cleavage of the Si–As bond between Si(OH)<sub>3</sub> and AsH<sub>2</sub> by HF<sub>2</sub>⁻ (aq), cluster model of arsenic-doped Si, 3 further explicit waters, etchant at 1 mol/L, associative path
functional: LC-ωPBE-D3(BJ)/SMD//B3LYP-D4
remark: this method missed its lab check
ΔG(separated reactants → Int2) at 25 °C, with the bond cleaved and a new substituent on the central atom: 22.6 kJ mol⁻¹
Gibbs free energy of TS3 (H transfer) relative to the separated reactants at 25 °C: 22.3 kJ mol⁻¹

the aqueous cleavage of the Si-O bond of Si(OH)3-OPO(OH)2 (a cluster model of phosphosilicate glass) by HF with H3O⁺, 3 further explicit waters, etchant at 1 mol/L, its parts already together, associative path
functional: ωB97M-V/SMD//B3LYP-D4
remark: this method missed its lab check
Gibbs free energy of the second intermediate (adduct) relative to the separated reactants at 25 °C: -16.1 kJ mol⁻¹